Computed values

DFT (LDA) predicts that ZrTa2Fe3 (P4/mmm, tetragonal) (spins alternating (110) planes) has a N(E) within ~0.4 eV of EF of 1.122 states/eV per atom and a largest on-site spin moment of 0.565 Bohr magnetons.
Hartree-Fock predicts that La2YBiO4Te2 (Amm2, orthorhombic) (-3% uniaxial strain along [010]) has a theoretical E_gap of 7.1 eV.
rev-vdW-DF2 gives Zr3SeTe5 (P3m1) a unit-cell parameter a of 3.904 angstrom, a lattice parameter c of 19.77 angstrom, a ρ_calc of 6.305 g/cm3 and an average nearest-neighbor distance of 2.857 angstrom.
r2SCAN-L gives BaMg2AgSi (I4mm, tetragonal) (remark: doubtful: the average over energy may be far from the value at the Fermi level itself, and can even change the other way) a N(E) within ~0.2 eV of EF of 0.441 states/eV per atom.